Calculated properties

aqueous conversion of [NbO(O2)2(OH)]²⁻ (roughly pentagonal pyramidal, singlet, ligand bound by 4 O) to [Nb(O2)2(OH)3]²⁻ (pentagonal bipyramidal, singlet, ligand bound by 4 O), balanced by liquid water; ligand, in any protonation state: peroxide / ωB97M-V/SMD//B3LYP-D4 with no outer waters (remark: not checked against measurements) / standard free energy change ΔG° at 25 °C: 22.7 kJ mol⁻¹
aqueous conversion of [SiO(C3H4O3)(OH)2]²⁻ (tetrahedral, singlet, ligand bound by 1 alcohol O) to [Si(C3H4O3)(OH)4]²⁻ (trigonal bipyramidal, singlet, ligand bound by 1 alcohol O), balanced by liquid water; ligand, in any protonation state: L-lactate / ωB97M-V/SMD//B3LYP-D4 with 12 explicit outer waters and a learned potential's vibrations (remark: not checked against measurements; unsure by about 10 kJ/mol) / standard free energy change ΔG° at 25 °C: 27.0 kJ mol⁻¹